V3Mo2Rh(101) (P4/mmm, no. 123) (11.5 Å film) was studied in r2SCAN meta-GGA, where its vacuum work function equals 3.6 eV.